With r²SCAN, we obtain for Y2Pd7Al12 (space group No. 174) a width of the energy range where the principal components of Re ε differ in sign of 0.00 eV and an average interband contribution to Im(ε) in the 800–2500 nm range of 40.

Calculations on YAuSi (space group No. 187) with r²SCAN yield a width of the energy range where the principal components of Re ε differ in sign of 0.00 eV and an average interband contribution to Im(ε) in the 800–2500 nm range of 20.

Calculations on Sr2NiZn6 (space group No. 164) with r²SCAN yield a width of the energy range where the principal components of Re ε differ in sign of 0.00 eV and an average interband contribution to Im(ε) in the 800–2500 nm range of 47.

Calculations on La5Au4In (space group No. 123) with r²SCAN yield a width of the energy range where the principal components of Re ε differ in sign of 0.00 eV and an average interband contribution to Im(ε) in the 800–2500 nm range of 33.